Computed values

compound; symmetry; system; method; result; experiment
Nb2MgCaP4; #123; -; DFT (PBEsol); calculated band gap 0.00 eV; -
Zn2InAl3O8; Cm; -; MACE-MPA-0 (machine-learned potential); volume 11.6 Å³/atom; -
AuIr; #221; -; DFT-LDA; formation energy 0.60 eV/atom; -
MoWS2Te2; -; sheet, +4.8% biaxial strain in its plane; DFT-LDA; calculated smallest direct gap 0.796 eV; -
Ni2GeSi; #25; -1.5% uniaxial strain along [100]; DFT (PBEsol); "longest distance from Ge to its first shell of neighbours 2.778 Å; mean transverse strain 0.562 %"; -
ZnMg3S2Se2; #156; on the lattice of Cd3ZnS2Se2; mBJ; hole mass (harmonic mean over directions) 0.827 m_e; -
AlInN2; #156; +2% uniaxial strain along [0001], other dimensions held; GW (G₀W₀@PBE); calculated smallest direct gap 1.506 eV; Al0.5In0.5N (alloy, wurtzite, P63mc): optical gap 2.56 eV (film, sputtered on sapphire, degenerate n-type 10^20-10^21 cm-3, Burstein-Moss shifted)
Ga4P2AsSb; #8; -; MACE-MPA-0 (machine-learned potential); volume 23.6 Å³/atom; -